Computed values

Crystal  Symmetry  System  Functional  Remark  Result
Cu(111) (clean surface)  -  surface Cu atom (bonded to 9 Cu, and to Cl of the adsorbate; level with the adsorbate-free surface's top heavy atom; one of 10 alike) beside reacted SnCl4 (split into Cl2Sn (on Cu) and 2 × Cl (on Cu)), coverage = 1.14/nm2  r2SCAN on r2SCAN+rVV10 geometries  other products may be lower  ground-state q_Bader(Cu) 0.15 e; Cu Bader charge (core-hole state, incl. hole charge) 0.65 e; peak-to-peak variation of the initial-state copper 2p3/2 shift among like atoms 0.13 eV
single gas-phase pair of neutral Pd and Hf atoms  -  state: lowest found, energy reference: free atoms  scalar-relativistic Hartree-Fock  not checked against measurements; lacks spin-orbit coupling, which matters here  interatomic potential at 1.1 Å 139.0 eV; interatomic potential at 1.2 Å 86.01 eV; interatomic potential at 1.3 Å 53.53 eV; interatomic potential at 1.4 Å 33.41 eV; interatomic potential at 1.5 Å 20.49 eV; interatomic potential at 1.6 Å 12.30 eV
amorphous InGaZnO_x (In/Ga/Zn molar ratio 10/1/1)  -  O atom (bonded to 4 In; 3.45 Å from the defect) at interstitial H (charge -1; as H on metal; nearest metals In at 1.9 Å, In at 2.2 Å, In at 2.5 Å, In at 3.4 Å and In at 3.6 Å)  LAK on r2SCAN geometries  such values missed their lab check; a learned potential made the glass; usually not the lowest form at this charge; includes a lasting rearrangement of the glass  ¹⁷O quadrupolar coupling constant C_Q 1.01 MHz
gaseous Os(CO)5  -  -  ωB97M-V//PBE0-D3(BJ)  -  spin multiplicity of the ground state 1
germanium  Fd-3m  (111)[11-2] shear with a fixed superimposed hydrostatic pressure of 8 GPa, other stresses relaxed to their hydrostatic values, stress and strain in excess of the hydrostatic preload  RPBE  not checked against measurements  ideal shear strength τ_max (first peak of true stress vs. strain) 4.47 GPa; engineering shear strain at peak shear stress 21 %
five-coordinate site of GaF3(01-12)  -  reaction Ga* + 3 F* + TMEDA(g) → Ga vacancy + GaF3(TMEDA)(g) (TMEDA = tetramethylethylenediamine) at a top Ga atom (originally bonded to 5 F), in-plane supercell area: 2.01 nm2  r2SCAN+rVV10  not checked against measurements  overall reaction energy per atom removed 2.39 eV
gaseous InF3(OMe2)  -  name: (dimethyl ether)trifluoroindium  ωB97X-D3(BJ)  -  q_Hirshfeld(In) 0.80 e; q_Hirshfeld per F atom -0.36 e; Hirshfeld charge on the dimethyl ether ligand 0.29 e
metathesis reaction IrF6 + SiH2Cl2 → IrClF5 + SiH2ClF in the gas phase  -  -  ωB97M-V//ωB97X-D3(BJ)  not checked against measurements; DFT didn't confirm the whole path; strong spin-orbit coupling is left out  transition-state enthalpy at 298 K (relative to the separated reactants, quartet path, step 2 of 2) 56.5 kJ/mol
Σ3 [1-10] tilt ATGB in fcc Al with (441) and (225) terminating planes  -  -  r²SCAN  -  largest cavity radius, center to nearest nucleus 2.14 Å
a free-standing (100) film of 6 cation layers cut from polar orthorhombic (Pca21) ZrO2  -  polar axis c, 1×2 cell, bare, doped with 1 Al for Zr and 1 interstitial H per 51 Å² cell, dopants in the second cation layer  one-shot HSE06 on r2SCAN+rVV10 orbitals and geometries  not checked against measurements; the doped film is only metastable; the k-mesh can miss a band edge  IP (surface near the dopants) 8.05 eV; VBM depth below the far-side vacuum level 8.35 eV; electron affinity χ on the dopant side 2.97 eV; far-side electron affinity 3.28 eV; calculated bandgap (counting any surface states) 5.1 eV
hexagonal wurtzite Al0.67Sc0.33N(0001) slab between the Al-terminated (001) surfaces of two IrAl electrodes shorted together  -  film thickness: 8 cation planes, alloy order: zigzag minority-cation chains, electrodes: CsCl-type IrAl strained to the film, interfaces: abrupt, single domain  r2SCAN+rVV10  not checked against measurements; the electrode is strained by up to 5.7%  ratio of the out-of-plane polarization in the middle of the film to that of the bulk 106 %
NO adsorbed on hydroxylated rutile SnO2(110), with 4.7 terminal OH and 4.7 bridging OH per nm²  -  coverage 0.78 per nm², intact  r2SCAN+rVV10  the gap nearly closes, so it's sensitive to the cell and method  shortest donor-H-to-acceptor distance in O-H···N hydrogen bonds from the surface 2.12 Å; maximum change in N–O bond length upon adsorption -0.004 Å
3C-SiC (space group F-43m) doped with 3.0×10²¹ cm⁻³ N occupying 6.25% of the Si sites  -  without spin-orbit coupling, r2SCAN cell size and shape kept as before doping, periodically spaced neutral dopants, local point group 3m  HSE06 on r2SCAN geometries  not checked against measurements  net magnetic moment per dopant 1 μ_B; local magnetization on N 0.20 μ_B; contribution of N's neighbours to the magnetic moment 0.30 μ_B
GeAsSe  Pnna  carbon replacing selenium  r2SCAN+rVV10  this charge state isn't settled  nearest-neighbor C-Ge distance (charge state +1) 1.94 Å; displacement of C from the lattice site in charge state +1 1.42 Å; nearest-neighbor C-Ge distance (charge state 0) 1.95 Å; displacement of C from the lattice site in charge state 0 1.27 Å; nearest-neighbor C-Ge distance (charge state -1) 1.96 Å; displacement of C from the lattice site in charge state -1 1.21 Å
gas-phase ion-pair formation e⁻ + Sb(NMe2) → Sb⁻ + NMe2⁺ + e⁻  -  -  B2GP-PLYP-D3(BJ)//ωB97X-D3(BJ)  not checked against measurements; a ground state's spin is unsure; the ion is taken intact, though it has a lower isomer  thermodynamic threshold energy at 0 K 9.75 eV
Sb-doped InGaZnO4 (R3m, 4% of Ga sites, 4.9×10²⁰ cm⁻³)  -  Ga/Zn layer-ordered crystal, periodic neutral dopants, pristine r2SCAN cell, no SOC  LAK on r2SCAN geometries  not checked against measurements  calculated mean energy of the Sb s level in the gap (above the valence band edge) 1.74 eV; calculated bottom of the Sb s level in the gap (above the valence band edge) 1.66 eV; calculated top of the Sb s level in the gap (above the valence band edge) 1.79 eV; filling of the Sb s level in the gap 100 %; share on Sb of the Sb s level in the gap 30 %